Co3 Ir1 (space group Imm2, no. 44) | DFT (r2SCAN) | ε2 at 0.5 eV excluding the intraband (Drude) term: 53 | ε2 at 0.75 eV excluding the intraband (Drude) term: 41 | ε2 at 1 eV excluding the intraband (Drude) term: 42 | ε2 at 1.25 eV excluding the intraband (Drude) term: 50 | ε2 at 1.5 eV excluding the intraband (Drude) term: 56 | ε2 at 2 eV excluding the intraband (Drude) term: 37
Ge5 Pd3 Sr2 (space group Ibam, no. 72) | DFT (r2SCAN) | ε2 at 3 eV excluding the intraband (Drude) term: 8.3 | ε2 at 5 eV excluding the intraband (Drude) term: 7.5